Computed values

formula	space group	functional	remark	onset of direct absorption at 1 per μm [eV]	theoretical onset above band gap [eV]	onset of direct absorption at 10 per μm [eV]	direct absorption at 589 nm [per μm]	efficiency of an ideal solar cell 0.5 μm thick by direct absorption [%]
GaInRb2F6	R-3, no. 148	r2SCAN shifted to the HSE06 gap	-	4.91	0.33	4.98	0.00	0.0
C8H14O2N2	P-1, no. 2	r2SCAN+rVV10 shifted to the HSE06 gap	-	6.54	0.31	6.77	0.00	0.0
Zn2AgLiF6	C2/c, no. 15	r2SCAN shifted to the HSE06 gap	-	4.76	0.77	6.89	0.00	0.0
TcLaSrN4	P21/m, no. 11	r2SCAN shifted to the HSE06 gap	-	3.01	0.16	3.40	0.00	4.6
Zr2MnNaF11	C2/m, no. 12	r2SCAN+U shifted to the HSE06 gap	-	6.03	0.45	7.18	0.00	0.0
calcium-ferrite-type CaGa2O4	Pnma	r2SCAN shifted to the HSE06 gap	-	5.25	0.17	6.03	0.00	0.0
CrF3	R-3c, no. 167	r2SCAN+U shifted to the HSE06 gap	-	5.45	0.14	6.84	0.00	0.0
C9H14ClN3O3	P21	r2SCAN+rVV10 shifted to the HSE06 gap	-	4.55	0.01	4.55	0.00	0.0
NdO(NO3)	Pcca	r2SCAN+rVV10 shifted to the HSE06 gap	4f levels left out	4.51	0.03	4.94	0.00	0.0
InBe2NaF8	C2/m, no. 12	r2SCAN shifted to the HSE06 gap	-	7.42	0.54	8.50	0.00	0.0
NpH2Br6	Pnnm, no. 58	r2SCAN+rVV10 shifted to the HSE06 gap	-	2.82	0.04	3.83	0.00	4.1
Mn2Te3O8	C2/c, no. 15	r2SCAN+U shifted to the HSE06 gap	-	3.86	0.11	4.61	0.00	0.2
WCs2OF5	I4mm, no. 107	r2SCAN+U shifted to the HSE06 gap	-	6.21	3.06	6.24	0.00	0.1
PaSr2Cs3O6	C2/m, no. 12	r2SCAN shifted to the HSE06 gap	-	4.66	0.40	5.63	0.00	0.0
KCaPrCl6	P-31c	r2SCAN+rVV10 shifted to the HSE06 gap	4f levels left out	6.47	0.11	6.57	0.00	0.0
Pa2Sr2O5Se2	I4/mmm, no. 139	r2SCAN shifted to the HSE06 gap	-	3.50	0.43	3.61	0.00	1.8